First-principles data

titanium nickel silicide (TiNiSi) (space group C2/m, no. 12) was studied in r2SCAN, where its E_form equals -0.73 eV per atom.

hafnium tantalum indium carbide (Hf2TaInC) (space group P4/mmm, no. 123) was studied in SCAN, where its E_form equals -0.44 eV per atom.

NaBaLaWO6 (space group F-43m, no. 216) was studied in PBEsol, where its E_form equals -2.69 eV per atom.

Within LDA, the Mn-Fe-Pt-Ni compound MnFePt2Ni4 (space group C222, no. 21) (remark: doubtful: it includes the strain energy of another functional's geometry) is found to have an E_form of -0.06 eV per atom.

Pt3Au2Cu (space group P-3m1) was studied in r2SCAN+rVV10, where its E_form equals -0.05 eV per atom.

ordered VTe0.5Se1.5 (space group P-3m1, no. 164) was studied in r2SCAN+D3(BJ), where its E_form equals -0.72 eV per atom.

ordered Mg0.2Cd0.8S (space group I-4, no. 82) was studied in r2SCAN+D4 (remark: doubtful: it includes the strain energy of another functional's geometry), where its E_form equals -1.00 eV per atom.

Within PBEsol, In4LaY (space group F-43m) is found to have an E_form of -0.48 eV per atom.

Within GAM, lead zinc telluride (PbZn2Te3) (space group Imm2, no. 44) is found to have an E_form of -0.26 eV per atom.

Within r2SCAN, Mg2CdHgS2Se2 (space group Pmm2) is found to have an E_form of -1.03 eV per atom.

strontium ruthenium iridium arsenide (SrRuIrAs2) (space group I-4m2, no. 119) was studied in PET-OMAD-S (machine-learned potential), where its E_form equals -0.64 eV per atom.

Within PET-OMAD-S (machine-learned potential), tin platinum selenide (SnPtSe4) (space group Imma, no. 74) is found to have an E_form of -0.38 eV per atom.

magnesium yttrium telluride (MgY2Te4) (space group R-3m, no. 166) was studied in PET-MAD-S 1.6+D3(BJ) (machine-learned potential), where its E_form equals -1.46 eV per atom.

Mg3Hg2Se5 (space group R3m) was studied in r2SCAN, where its E_form equals -0.97 eV per atom.

Within PET-OMat-S (machine-learned potential), the Zr-Ni-Al compound Zr2NiAl (space group Pmm2, no. 25) is found to have an E_form of -0.33 eV per atom.

lanthanum gold oxide (LaAuO) (space group P4/nmm, no. 129) was studied in r2SCAN+D4, where its E_form equals -2.42 eV per atom.

NaBaAgSnSe4 (space group I-4, no. 82) was studied in TM (remark: doubtful: it includes the strain energy of another functional's geometry), where its E_form equals -0.96 eV per atom.

Within PET-OMAD-S (machine-learned potential), LaRh2Si2N (space group I4/mmm, no. 139) is found to have an E_form of -1.21 eV per atom.

the Sr-Cu-Al compound SrCu2Al3 (space group P6/mmm, no. 191) was studied in MS-B86bl, where its E_form equals -0.28 eV per atom.

Within LDA, lanthanum cobalt hydride (LaCoH6) (space group R-3m, no. 166) is found to have an E_form of -0.59 eV per atom.

Ti6Al2As (space group P-62m) was studied in r2SCAN, where its E_form equals -0.53 eV per atom.

Within OFR2, the Ti-Ru-Al-Sn compound Ti3RuAl3Sn2 (space group P-62m, no. 189) (remark: doubtful: it includes the strain energy of another functional's geometry) is found to have an E_form of -0.33 eV per atom.

Within rev-vdW-DF2, ordered In0.6Al0.4P (space group I-4m2, no. 119) is found to have an E_form of -0.36 eV per atom.

indium tin bismuth antimonide (In4Sn4BiSb3) (space group P-43m, no. 215) was studied in r2SCAN+rVV10+SOC, where its E_form equals 0.19 eV per atom.